First-principles data

SnCu2Cl6 (R-3); r²SCAN+SOC; valence spin splitting: 0.00 meV; valence spin splitting coefficient α: 0.00 eV Å; conduction spin splitting: 0.00 meV; conduction spin splitting coefficient α: 0.00 eV Å
Au2BaF12 (P1); r²SCAN+SOC; valence spin splitting: 73 meV; conduction spin splitting: 0.00 meV
AgAcOS (P4/nmm); r²SCAN+SOC; valence spin splitting: 0.00 meV; valence spin splitting coefficient α: 0.00 eV Å; conduction spin splitting: 0.00 meV; conduction spin splitting coefficient α: 0.00 eV Å
Y2H4Se (R-3m); r²SCAN+SOC; valence spin splitting: 0.00 meV; valence spin splitting coefficient α: 0.00 eV Å; conduction spin splitting: 0.00 meV; conduction spin splitting coefficient α: 0.00 eV Å
C9H15N3O (P-1); r²SCAN+SOC; valence spin splitting: 0.00 meV; valence spin splitting coefficient α: 0.00 eV Å; conduction spin splitting: 0.00 meV; conduction spin splitting coefficient α: 0.00 eV Å
LiTaO3 (R-3c); r²SCAN+SOC; valence spin splitting: 0.00 meV; valence spin splitting coefficient α: 0.00 eV Å; conduction spin splitting: 0.00 meV; conduction spin splitting coefficient α: 0.00 eV Å
SrGeS2 (Pm); r²SCAN+SOC; valence spin splitting: 5 meV; valence spin splitting coefficient α: 0.16 eV Å; conduction spin splitting: 28 meV
Cs2GeB4S9 (C2); r²SCAN+SOC; valence spin splitting: 0.00 meV; conduction spin splitting: 0.00 meV
Na6ZnF8 (Fm-3m); r²SCAN+SOC; valence spin splitting: 0.00 meV; valence spin splitting coefficient α: 0.00 eV Å; conduction spin splitting: 0.00 meV; conduction spin splitting coefficient α: 0.00 eV Å
ordered Hf0.5Zr0.5O2 (P21/c); r²SCAN+SOC; valence spin splitting: 0.00 meV; valence spin splitting coefficient α: 0.00 eV Å; conduction spin splitting: 0.00 meV; conduction spin splitting coefficient α: 0.00 eV Å
C3H16N6O2S3 (C2/c); r²SCAN+SOC; valence spin splitting: 0.00 meV; valence spin splitting coefficient α: 0.00 eV Å; conduction spin splitting: 0.00 meV; conduction spin splitting coefficient α: 0.00 eV Å
Cu2Cs2Te3 (P-1); r²SCAN+SOC; valence spin splitting: 0.00 meV; valence spin splitting coefficient α: 0.00 eV Å; conduction spin splitting: 0.00 meV; conduction spin splitting coefficient α: 0.00 eV Å